Computed values

[AMSET without the carriers' screening of phonons (r2SCAN's bands fitted to HSE06's, with spin-orbit coupling)] tetragonal Cu2MgSiTe4 (I-42m): relative contribution of polar optical phonons to hole scattering in the pure crystal at 600 K = 91 %, AMSET p-type PF_best/PF_worst at 600 K and the optimal doping for the best axis = 1.1, p-type PF_max (AMSET, best axis, 600 K) = 26.5 μW/(cm K²), AMSET electrical conductivity at 600 K for a hole concentration of 10¹⁹ cm⁻³ = 103 S/cm, hole mobility at p = 10¹⁹ cm⁻³ and 600 K (AMSET) = 64 cm²/(V s)
[r2SCAN, from the optical spectrum] hexagonal AcIr3Ga2 (P6/mmm): free-carrier plasma frequency ω_p = 5.62 eV
[HSE06] tetragonal Zn2SiTe4 (I-42m): calculated E_g = 2.0 eV
[r²SCAN] orthorhombic Ti3TlN (Cmcm): G = 75 GPa, E = 192 GPa
[Meep, on r2SCAN] trigonal Hf3TaAl2C2 (P3m1): ER of the wire-grid polarizer (WGP) at 365 nm = 30.9 dB, wire-grid transmittance T at λ = 365 nm = 65 %
[r²SCAN] ThPtGa (P-62m): average volume per atom = 21 A^3/atom
[HSE06] trigonal PbBAsO5 (P31): calculated E_g = 5.3 eV
[r²SCAN] orthorhombic Zr2NiSi (Amm2) (remark: the magnetic order is undecided): magnetic moment = 0.2 Bohr magnetons per atom